Computed values

1. Ir1 Sc3 Zn1 [Cmcm]: r2SCAN spectral width of the indefinite-permittivity range 0.00 eV, average interband dielectric loss factor ε″ over the 800–2500 nm band 42
2. B1 Pt6 Sb1 Sr2 [R$\bar{3}$m]: r2SCAN spectral width of the indefinite-permittivity range 0.00 eV, average interband dielectric loss factor ε″ over the 800–2500 nm band 42
3. Sr3Pd8Au [R-3m]: r2SCAN average Bader charge of Sr 1.38 e, average Bader charge of Pd -0.43 e, average Bader charge of Au -0.70 e
4. Ti3P-type Ta$_3$Si: r2SCAN C$_{16}$ -4.0 GPa